1. N diffusion along the Σ19 (116)[1-10] symmetric tilt grain boundary in bcc Mo: PBEsol (remark: the same calculation in r2SCAN missed its lab check) segregation energy, E_seg, with respect to the most stable bulk site in Mo (negative for attraction) -2.11 eV
2. Ti diffusion along the coincidence interface of Mo(110) with Ti-terminated TiN(111), domain-matched at 14:13 surface unit cells, 0.8° twist, TiN carrying strains of 0.2% and -2.7%: PBEsol (remark: the same calculation in r2SCAN missed its lab check; an idealized interface) segregation energy, E_seg, with respect to the most stable bulk site in Mo (negative for attraction) 0.14 eV